Calculations on monoclinic NaAg2TcBr8 in P2/m, monoclinic with r2SCAN+rVV10 yield a density of electronic states at ε_F of 0.26 per eV per atom.

Calculations on antiperovskite Sc3PbB with r2SCAN meta-GGA yield a density of electronic states at ε_F of 0.22 per eV per atom.

Calculations on monoclinic BaSrAs4 in Pm, monoclinic with r2SCAN+rVV10 yield a density of electronic states at ε_F of 0.065 per eV per atom.

Calculations on monoclinic CrPdPt3 in C2/m, monoclinic with r2SCAN meta-GGA yield a density of electronic states at ε_F of 0.90 per eV per atom.

Calculations on tetragonal TiPdPtGa in I-4m2, tetragonal with r2SCAN meta-GGA yield a density of electronic states at ε_F of 0.31 per eV per atom.

With r2SCAN meta-GGA, we obtain for trigonal Ti2Fe4Ga3 in P-3m1, trigonal a density of electronic states at ε_F of 0.51 per eV per atom.

Calculations on tetragonal AuSb2O6 in P42/mnm, tetragonal with r2SCAN meta-GGA yield a density of electronic states at ε_F of 0.16 per eV per atom.

Calculations on orthorhombic Y3Pt2Sn3 in Cmcm, orthorhombic with r2SCAN meta-GGA yield a density of electronic states at ε_F of 0.29 per eV per atom.

With r2SCAN+rVV10, we obtain for orthorhombic CaBi5 in Cmmm, orthorhombic a density of electronic states at ε_F of 0.44 per eV per atom.

With r2SCAN meta-GGA, we obtain for tetragonal Mg3Pt12Si in P4/mmm, tetragonal a density of electronic states at ε_F of 0.78 per eV per atom.

Calculations on monoclinic Rh2SnAs in P21/c, monoclinic with r2SCAN meta-GGA yield a density of electronic states at ε_F of 0.18 per eV per atom.

With r2SCAN meta-GGA, we obtain for tetragonal MgZr3Ti2 in P4/mmm, tetragonal a density of electronic states at ε_F of 1.01 per eV per atom.

Calculations on orthorhombic UMoB4 in Cmmm, orthorhombic with r2SCAN meta-GGA yield a density of electronic states at ε_F of 0.44 per eV per atom.

Calculations on tetragonal NaAgRhF6 in P42nm, tetragonal with r2SCAN meta-GGA yield a density of electronic states at ε_F of 0.34 per eV per atom.

Calculations on rhombohedral CuNiF2 in R-3m, rhombohedral with r2SCAN+U+rVV10 yield a density of electronic states at ε_F of 0.086 per eV per atom.

Calculations on orthorhombic La2Ru2Al in Immm, orthorhombic with r2SCAN meta-GGA yield a density of electronic states at ε_F of 0.55 per eV per atom.